Computed values

Q: What does optB88-vdW//rev-vdW-DF2 give for NbBr3/NbSi2(10-12) (Si-terminated) (remark: the same calculation in rev-vdW-DF2 missed its lab check; the surface itself rearranges)?
A: The adsorption energy, with more negative values meaning stronger binding is -4.50 eV and the formation energy w.r.t. Nb(s) + HBr(g) + H2(g) is -5.11 eV.

Q: What does r²SCAN+rVV10 give for (2,4-dimethylpentadienyl)(ethylcyclopentadienyl)ruthenium adsorbed on bare Co(0001) (coverage 0.68 per nm², intact) (remark: partly dissociated, with a bond stretched by over 18%; at best metastable, as a reacted form is lower in r2SCAN+rVV10)?
A: The min. d(Ru–Co), adsorbate Ru to surface Co is 2.43 Å, the min. d(C–Co), adsorbate C to surface Co is 2.05 Å, the min. d(H–Co), adsorbate H to surface Co is 1.87 Å, the maximum change in Ru–C bond length upon adsorption is 1.762 Å, the largest change in C-C bond length on adsorption is 0.084 Å and the maximum change in C–H bond length upon adsorption is 0.057 Å.

Q: What does PW6B95-D3(BJ)//ωB97X-D3(BJ) give for the reaction of MoO2Cl2 with Si2H6 to form MoO2(SiH3)Cl and SiH3Cl in the gas phase (remark: not checked against measurements; DFT didn't confirm the whole path; part of the path wasn't followed, so the barrier may be higher)?
A: The enthalpy of the singlet transition state relative to the separated reactants at 298 K is 117.1 kJ mol⁻¹.

Q: What does optB88-vdW//PBE0-D3(BJ) give for the gas-phase reaction Al(iPr-amd)(CH3)2 → Al(CH3)3 + CH3CH(CH3)NCNCH(CH3)CH3 (iPr-amd: N,N'-diisopropylacetamidinate) (remark: not checked against measurements)?
A: The reaction enthalpy at 298 K is 252.4 kJ mol⁻¹.

Task: estimate the r²SCAN+rVV10 result for HfCl4 adsorbed on hydroxylated wurtzite ZnO(10-10), with 3.0 terminal OH, 3.0 bridging OH and 3.0 H2O per nm² (coverage 0.75 per nm², intact) (remark: a bond of the surface opens).
Answer: min. d(Cl–Zn), adsorbate Cl to surface Zn 2.35 Å, min. d(Hf–O), adsorbate Hf to surface O 2.08 Å, shortest H···Cl hydrogen-bond distance (surface O-H donor) 2.27 Å and maximum change in Hf–Cl bond length upon adsorption 0.388 Å

Task: estimate the PBE0-D3(BJ)//ωB97X-D3(BJ) result for the gas-phase ion-pair formation e⁻ + SnOBr2 → SnOBr⁺ (rearranged) + Br⁻ + e⁻ (remark: not checked against measurements).
Answer: thermodynamic threshold energy at 0 K 7.40 eV

Q: What does DFT-HSE06 give for polar orthorhombic (Pca2_1) ZrO2, Al on 6.25% of cation sites, compensating O vacancies on 1.56% of O sites, uncompensated O vacancies on 1.56% of O sites (cell and ions relaxed to zero stress, single Zr30Al2O62 SQS cell) (remark: not checked against measurements)?
A: The calculated bandgap (counting any defect levels) is 2.18 eV.

Task: estimate the CCSD(T)//ωB97X-D3(BJ) result for the gas-phase dissociative electron attachment e⁻ + GaH2(NMe2) → GaH2⁻ + NMe2 (remark: not checked against measurements).
Answer: thermodynamic threshold energy at 0 K 2.38 eV

Q: What does transition-state theory on rev-vdW-DF2//r²SCAN+rVV10 give for the reaction [C4H12NSi]* + Hf(NMe2)4 → NMe2* + [C4H12NSi]Hf(NMe2)3* (Hf(NMe2)4 = tetrakis(dimethylamido)hafnium) at a full inhibitor layer of (dimethylamino)trimethylsilane (bound by SiMe3(NMe2) → SiC4H12N* + CH3*; 0.9 per nm²) on bare noncrystalline Al2O3 (1.11 nm² surface unit cell, gas-phase pressure of 10 Pa) (remark: not checked against measurements; a higher saddle may lie on the way; an unconfirmed saddle; one patch of a glass that a learned potential made; with estimated vibrations)?
A: The Arrhenius activation energy Ea with the adsorbed state as initial state, T = 250 °C is 1.17 eV, the decadic logarithm of the rate coefficient in s⁻¹ for reaction out of the adsorbed state at 250 °C is -0.5, the base-10 logarithm of the reverse rate coefficient in s⁻¹ at 250 °C is 4.6 and the log10 of the forward rate per site in s⁻¹ at 250 °C, ignoring the reverse reaction is -7.3.

Q: What does harmonic transition-state theory on rev-vdW-DF2 give for the reaction Cu(Me-amd)* + O* → Cu* + CH3NC(CH3)(O)NCH3* on Cu(111) (Me-amd: N,N'-dimethylacetamidinate) (remark: this method missed its lab check on barriers; no saddle was found on the path)?
A: The log10 of the forward rate coefficient in s⁻¹ per surface site at 200 °C, for unit coverages of the reactants is -2.9, the log10 of the forward rate coefficient in s⁻¹ per surface site at 300 °C, for unit coverages of the reactants is -0.2, the log10 of the forward rate coefficient in s⁻¹ per surface site at 400 °C, for unit coverages of the reactants is 1.8 and the base-10 logarithm of the per-site reverse rate constant in s⁻¹ at 300 °C and unit coverages is 11.4.

Q: What does r²SCAN+rVV10 give for the band of the umbrella of CH3 bonded to N (3 modes per cell) at the reacting site after the step Si-H* + Hf(NEtMe)4 → Si-Hf(NEtMe)3* + HNEtMe on H–Si(100)(2×1) with one Si–H bond per dimer atom (computational cell 1.2 nm² in area) (remark: the product may have lower forms)?
A: The harmonic wave number of the lowest-energy mode in the band is 1433 cm⁻¹ and the position of the band's highest-lying mode in the harmonic approximation is 1444 cm⁻¹.

Q: What does ωB97X-D3(BJ) give for the gas-phase ligand exchange WF6 + Si2H6 → WHF5 + SiH3SiH2F?
A: The length of the reacting W–F bond in the first reactant is 1.84 Å, the W–F Mayer bond order in the first reactant (reacting bond) is 1.09, the net charge on the W atom in reactant 1 by Hirshfeld partitioning is 0.99 e, the length of the reacting Si–H bond in the second reactant is 1.49 Å, the Mayer bond order of the second reactant's reacting silicon–hydrogen bond is 0.95 and the reaction-site Si charge in the second reactant from Hirshfeld population analysis is 0.2 e.